First-principles data

SCAN+rVV10 gives ZrTaVSi6 in P2 (remark: doubtful: it includes the strain energy of another functional's geometry) a formation energy of -0.43 eV per atom. r²SCAN predicts that Al2Pt4YZr in P-6m2, #187 has a formation energy of -1.25 eV per atom.